Compound  Case  Functional  Remark  Result
amorphous InGaZnO_x (In/Ga/Zn molar ratio 2/1/1)  O atom (bonded to 1 In and 2 Ga; 2.85 Å from the defect) at interstitial H (charge -1; as H on metal; nearest metals In at 1.8 Å, Ga at 2.4 Å, In at 2.6 Å, In at 3.2 Å and Zn at 3.4 Å)  DFT (r2SCAN)  such values missed their lab check; a learned potential made the glass; usually not the lowest form at this charge; includes a lasting rearrangement of the glass  ¹⁷O NMR quadrupolar coupling parameter C_Q 6.56 MHz; quadrupole asymmetry parameter η 0.22
low-density a-InGaZnO4 model with ρ = 5.53 g·cm⁻³  O atom (bonded to 1 In and 2 Ga; 2.72 Å from the defect) at interstitial H (charge -1; as H on metal; nearest metals Ga at 1.6 Å, Zn at 1.7 Å, Ga at 3.1 Å, Ga at 3.1 Å and Ga at 3.1 Å)  HSE06 on r2SCAN geometries  such values missed their lab check; a learned potential made the glass; usually not the lowest form at this charge  ¹⁷O NMR quadrupolar coupling parameter C_Q 5.97 MHz
amorphous InGaZnO_x (In/Ga/Zn molar ratio 1/3/6)  O atom (bonded to 1 In and 2 Ga; to 1 In, 2 Ga and 1 Zn without the defect; 1.99 Å from the defect) at an O vacancy (charge +2; the missing O was bonded to 2 In, 1 Ga and 1 Zn; nearest metals In at 2.0 Å, Zn at 2.2 Å, Ga at 2.3 Å, In at 2.7 Å and Zn at 3.3 Å)  DFT (r2SCAN)  such values missed their lab check; a learned potential made the glass; includes a lasting rearrangement of the glass  ¹⁷O NMR quadrupolar coupling parameter C_Q 5.30 MHz; quadrupole asymmetry parameter η 0.31
In-Zn-O in the amorphous phase (In:Zn at. ratio 1:2)  O atom (bonded to 2 In and 2 Zn at 2.00 to 2.33 Å), no defects, quench #1  DFT (r2SCAN)  such values missed their lab check; a learned potential made the glass  ¹⁷O NMR quadrupolar coupling parameter C_Q 2.38 MHz; quadrupole asymmetry parameter η 0.73
In-Zn-O in the amorphous phase (In:Zn at. ratio 1:3)  O atom (bonded to 1 In and 3 Zn; to 3 Zn without the defect; 3.71 Å from the defect) at interstitial H (charge -1; as a hydroxyl; nearest metals Zn at 2.4 Å, In at 2.5 Å, Zn at 2.6 Å, In at 2.6 Å and Zn at 2.8 Å)  DFT (r2SCAN)  such values missed their lab check; a learned potential made the glass; metals trap two of the electrons, and in HSE06 such forms are almost never as stable as charge +1; includes a lasting rearrangement of the glass  ¹⁷O NMR quadrupolar coupling parameter C_Q 1.47 MHz; quadrupole asymmetry parameter η 0.77
In-Zn-O in the amorphous phase (In:Zn at. ratio 1:5)  O atom (bonded to 4 Zn; 3.52 Å from the defect) at interstitial H (charge -1; as a hydroxyl; nearest metals Zn at 2.4 Å, Zn at 2.4 Å, Zn at 2.6 Å, Zn at 2.8 Å and Zn at 2.9 Å)  HSE06 on r2SCAN geometries  such values missed their lab check; a learned potential made the glass; it may ionize in a larger cell; metals trap two of the electrons, and in HSE06 such forms are almost never as stable as charge +1; includes a lasting rearrangement of the glass  ¹⁷O NMR quadrupolar coupling parameter C_Q 0.84 MHz
amorphous Ga-Zn oxide (Ga:Zn = 1:5)  O atom (bonded to 4 Zn; 3.57 Å from the defect) (the lower in coupling of 2 such) at an O vacancy (charge 0; the missing O was bonded to 4 Zn; nearest metals Zn at 1.5 Å, Zn at 1.7 Å, Zn at 2.0 Å, Zn at 2.1 Å and Zn at 2.8 Å)  LAK on r2SCAN geometries  such values missed their lab check; a learned potential made the glass  ¹⁷O NMR quadrupolar coupling parameter C_Q -1.26 MHz
amorphous InGaZnO_x (In/Ga/Zn molar ratio 3/1/2)  O atom (bonded to 3 In and 1 Zn at 2.01 to 2.34 Å), no defects, quench #1  LAK on r2SCAN geometries  such values missed their lab check; a learned potential made the glass  ¹⁷O NMR quadrupolar coupling parameter C_Q 2.80 MHz
In-Zn-O in the amorphous phase (In:Zn at. ratio 2:1)  O atom (bonded to 4 In; 3.12 Å from the defect) at an O vacancy holding two H (charge 0; as two H on metals; the missing O was bonded to 4 In; nearest metals In at 2.1 Å, In at 2.2 Å, In at 2.7 Å, In at 3.0 Å and In at 3.5 Å)  DFT (r2SCAN)  such values missed their lab check; a learned potential made the glass; the structure isn't a minimum in HSE06  ¹⁷O NMR quadrupolar coupling parameter C_Q 1.93 MHz; quadrupole asymmetry parameter η 0.74
amorphous InGaZnO_x (In/Ga/Zn molar ratio 2/3/1)  O atom (bonded to 1 In, 2 Ga and 1 Zn at 1.82 to 2.29 Å), no defects, quench #2  LAK on r2SCAN geometries  such values missed their lab check; a learned potential made the glass  ¹⁷O NMR quadrupolar coupling parameter C_Q -3.45 MHz
In-Ga-O in the amorphous phase (In:Ga at. ratio 1:1)  O atom (bonded to 3 Ga at 1.82 to 2.05 Å), no defects, quench #3  r2SCAN with semicore states  such values missed their lab check; a learned potential made the glass  ¹⁷O NMR quadrupolar coupling parameter C_Q 4.58 MHz
In-Zn-O in the amorphous phase (In:Zn at. ratio 1:1)  O atom (bonded to 4 In; 2.77 Å from the defect) at interstitial H (charge -1; as H on metal; nearest metals In at 1.7 Å, In at 1.9 Å, In at 2.7 Å, In at 2.8 Å and In at 3.4 Å)  LAK on r2SCAN geometries  such values missed their lab check; a learned potential made the glass; usually not the lowest form at this charge  ¹⁷O NMR quadrupolar coupling parameter C_Q 1.90 MHz
amorphous In-Ga-Zn oxide (In:Ga:Zn = 5:1:6)  O atom (bonded to 2 In and 2 Zn; 2.93 Å from the defect) at an O vacancy holding one H (charge +1; as H on metal; the missing O was bonded to 1 In and 3 Zn; nearest metals Zn at 1.8 Å, In at 2.1 Å, Zn at 2.4 Å, Zn at 2.4 Å and In at 3.6 Å)  DFT (r2SCAN)  such values missed their lab check; a learned potential made the glass  ¹⁷O NMR quadrupolar coupling parameter C_Q 1.24 MHz; quadrupole asymmetry parameter η 0.44
amorphous InGaZnO_x (In/Ga/Zn molar ratio 1/4/1)  O atom (bonded to 2 Ga and 2 Zn; 3.61 Å from the defect) at interstitial H (charge -1; as H on metal; nearest metals Ga at 1.6 Å, Ga at 2.9 Å, Ga at 3.1 Å, In at 3.2 Å and In at 3.2 Å)  HSE06 on r2SCAN geometries  such values missed their lab check; a learned potential made the glass; usually not the lowest form at this charge; includes a lasting rearrangement of the glass  ¹⁷O NMR quadrupolar coupling parameter C_Q -2.54 MHz
amorphous Ga-Zn oxide (Ga:Zn = 1:2)  O atom (bonded to 2 Ga and 1 Zn; to 2 Ga and 2 Zn without the defect; 3.30 Å from the defect) at an O vacancy (charge 0; the missing O was bonded to 1 Ga and 2 Zn; nearest metals Ga at 1.5 Å, Zn at 1.6 Å, Zn at 2.0 Å, Ga at 3.1 Å and Zn at 3.6 Å)  HSE06 on r2SCAN geometries  such values missed their lab check; a learned potential made the glass  ¹⁷O NMR quadrupolar coupling parameter C_Q 4.51 MHz
amorphous In-Ga-Zn oxide (In:Ga:Zn = 5:1:3)  O atom (bonded to 2 In and 2 Zn; 2.78 Å from the defect) at interstitial H (charge -1; as H on metal; nearest metals In at 1.8 Å, In at 2.3 Å, In at 2.4 Å, Zn at 2.7 Å and In at 3.4 Å)  DFT (r2SCAN)  such values missed their lab check; a learned potential made the glass; usually not the lowest form at this charge; includes a lasting rearrangement of the glass  ¹⁷O NMR quadrupolar coupling parameter C_Q 1.09 MHz; quadrupole asymmetry parameter η 0.55
amorphous InGaZnO_x (In/Ga/Zn molar ratio 1/1/2)  O atom (bonded to 1 Ga and 2 Zn at 1.80 to 2.03 Å), no defects, quench #5  r2SCAN with semicore states  such values missed their lab check; a learned potential made the glass  ¹⁷O NMR quadrupolar coupling parameter C_Q 4.66 MHz
In-Ga-O in the amorphous phase (In:Ga at. ratio 3:1)  O atom (bonded to 1 In and 2 Ga at 1.86 to 2.11 Å), no defects, quench #4  LAK on r2SCAN geometries  such values missed their lab check; a learned potential made the glass  ¹⁷O NMR quadrupolar coupling parameter C_Q 2.83 MHz
amorphous InGaZnO_x (In/Ga/Zn molar ratio 2/2/1)  O atom (bonded to 2 In and 1 Ga; 3.64 Å from the defect) at interstitial H (charge -1; as a hydroxyl; nearest metals In at 2.6 Å, In at 2.8 Å, In at 2.9 Å, Ga at 3.0 Å and In at 3.1 Å)  HSE06 on r2SCAN geometries  such values missed their lab check; a learned potential made the glass; the structure isn't a minimum in HSE06; metals trap two of the electrons, and in HSE06 such forms are almost never as stable as charge +1; includes a lasting rearrangement of the glass  ¹⁷O NMR quadrupolar coupling parameter C_Q 5.12 MHz
Ga-Zn-O in the amorphous phase (Ga:Zn at. ratio 2:1)  O atom (bonded to 3 Ga and 1 Zn; 2.40 Å from the defect) at an O vacancy holding one H (charge -1; as H on metal; the missing O was bonded to 2 Ga and 2 Zn; nearest metals Ga at 1.1 Å, Ga at 1.7 Å, Zn at 2.5 Å, Ga at 3.2 Å and Zn at 3.4 Å)  LAK on r2SCAN geometries  such values missed their lab check; a learned potential made the glass; metals trap two of the electrons, and in HSE06 such forms are almost never as stable as charge +1; includes a lasting rearrangement of the glass  ¹⁷O NMR quadrupolar coupling parameter C_Q 2.40 MHz
amorphous In-Ga-Zn oxide (In:Ga:Zn = 3:1:1)  O atom (bonded to 3 In and 1 Zn at 1.90 to 2.26 Å), defect-free, quenched sample 2  DFT (r2SCAN)  such values missed their lab check; a learned potential made the glass  ¹⁷O NMR quadrupolar coupling parameter C_Q -1.64 MHz; quadrupole asymmetry parameter η 0.41
amorphous In-Ga oxide (In:Ga = 1:2)  O atom (bonded to 1 In and 2 Ga; 2.81 Å from the defect) at interstitial H (charge -1; as a hydroxyl; nearest metals Ga at 2.4 Å, In at 2.5 Å, In at 2.8 Å, Ga at 2.9 Å and Ga at 3.0 Å)  HSE06 on r2SCAN geometries  such values missed their lab check; a learned potential made the glass; it may ionize in a larger cell; metals trap two of the electrons, and in HSE06 such forms are almost never as stable as charge +1  ¹⁷O NMR quadrupolar coupling parameter C_Q 5.41 MHz
amorphous In-Ga oxide (In:Ga = 2:1)  O atom (bonded to 2 In and 2 Ga; 2.82 Å from the defect) at an O vacancy holding two H (charge 0; as two H on metals; the missing O was bonded to 3 In and 1 Ga; nearest metals Ga at 1.9 Å, In at 2.2 Å, In at 2.3 Å, In at 2.5 Å and In at 3.4 Å)  HSE06 on r2SCAN geometries  such values missed their lab check; a learned potential made the glass  ¹⁷O NMR quadrupolar coupling parameter C_Q -2.39 MHz
amorphous InGaZnO_x (In/Ga/Zn molar ratio 1/2/1)  O atom (bonded to 3 In and 1 Zn; 2.86 Å from the defect) at interstitial H (charge -1; as H on metal; nearest metals Zn at 1.6 Å, In at 1.9 Å, Ga at 2.8 Å, In at 2.9 Å and In at 2.9 Å)  HSE06 on r2SCAN geometries  such values missed their lab check; a learned potential made the glass; usually not the lowest form at this charge  ¹⁷O NMR quadrupolar coupling parameter C_Q -3.13 MHz
amorphous InGaZnO_x (In/Ga/Zn molar ratio 10/1/1)  O atom (bonded to 3 In; 2.86 Å from the defect) at an O vacancy holding one H (charge +1; as H on metal; the missing O was bonded to 4 In; nearest metals In at 2.2 Å, In at 2.2 Å, In at 2.5 Å, In at 3.1 Å and Zn at 3.4 Å)  HSE06 on r2SCAN geometries  such values missed their lab check; a learned potential made the glass  ¹⁷O NMR quadrupolar coupling parameter C_Q 5.10 MHz
amorphous InGaZnO_x (In/Ga/Zn molar ratio 1/1/4)  O atom (bonded to 1 Ga and 3 Zn; to 1 Ga and 2 Zn without the defect; 2.41 Å from the defect) at an O vacancy holding one H (charge -1; as H on metal; the missing O was bonded to 1 Ga and 2 Zn; nearest metals Zn at 1.6 Å, Zn at 1.7 Å, Zn at 2.1 Å, Zn at 2.2 Å and Zn at 3.3 Å)  DFT (r2SCAN)  such values missed their lab check; a learned potential made the glass; it may ionize in a larger cell; metals trap two of the electrons, and in HSE06 such forms are almost never as stable as charge +1; includes a lasting rearrangement of the glass  ¹⁷O NMR quadrupolar coupling parameter C_Q 2.01 MHz; quadrupole asymmetry parameter η 0.86
amorphous In-Ga-Zn oxide (In:Ga:Zn = 4:1:1)  O atom (bonded to 2 In and 2 Zn at 2.01 to 2.22 Å), defect-free, quenched sample 2  DFT (r2SCAN)  such values missed their lab check; a learned potential made the glass  ¹⁷O NMR quadrupolar coupling parameter C_Q -2.03 MHz; quadrupole asymmetry parameter η 0.66
amorphous InGaZnO_x (In/Ga/Zn molar ratio 4/2/3)  O atom (bonded to 3 In at 2.06 to 2.11 Å), no defects, quench #6  r2SCAN with semicore states  such values missed their lab check; a learned potential made the glass  ¹⁷O NMR quadrupolar coupling parameter C_Q 4.54 MHz